r2SCAN meta-GGA predicts that the 193Ir Mössbauer parameters of Ti2IrB2 [P4/mbm] has an Ir isomer shift δ (vs. Ir metal) of 1.28 mm/s. r2SCAN shifted to the HSE06 gap gives K4Pa3NbO12 [Im-3m] an optical absorption edge at 10 μm⁻¹ (direct transitions only) of 5.29 eV, a direct contribution to the absorption coefficient at 589 nm of 0.00 per μm and a theoretical maximum power conversion efficiency of a 0.5 μm thick solar cell from direct absorption of 0.0 %. r2SCAN meta-GGA predicts that Hf3Rh2Pd [P4/mmm] has an imaginary part of the interband dielectric function at 0.5 eV of 95, an imaginary part of the interband dielectric function at 0.75 eV of 41, an imaginary part of the interband dielectric function at 1 eV of 21, an imaginary part of the interband dielectric function at 1.25 eV of 14, an imaginary part of the interband dielectric function at 1.5 eV of 11 and an imaginary part of the interband dielectric function at 2 eV of 7.9. r2SCAN meta-GGA predicts that NaIn2GaF6 [Fm-3m] has an atomic volume of 14.8 Å³ per atom. r2SCAN shifted to the HSE06 gap + spin-orbit coupling predicts that WMoTe2Se2 [P3m1] has a theoretical absorption threshold measured from the band-gap energy of 0.86 eV, an optical absorption edge at 10 μm⁻¹ (direct transitions only) of 1.67 eV, a direct contribution to the absorption coefficient at 589 nm of 25 per μm and a theoretical maximum power conversion efficiency of a 0.5 μm thick solar cell from direct absorption of 5.6 %. r2SCAN+U predicts that RbMnCl3·2H2O [P-1] has an effective hole mass 12° away from the [1−1−1] direction of 21 m_0 and an effective hole mass 13° away from the [110] direction of 37 m_0. r2SCAN meta-GGA gives Pt2CuAu6 [C2/m] a free-carrier plasma energy without interband screening of 6.48 eV, a minimum unscreened plasma energy over polarizations of 6.33 eV, a lowest plasmon frequency of 23.81 eV, a negative of the ratio of the real to the imaginary part of the permittivity at 633 nm of 0.52, a solar absorptance of an opaque sample of 32 % and a daylight transmittance of a 10 nm film of 27 %. r2SCAN meta-GGA predicts that Hf4CoNiP2 [Pm] has an E_f of -0.98 eV per atom.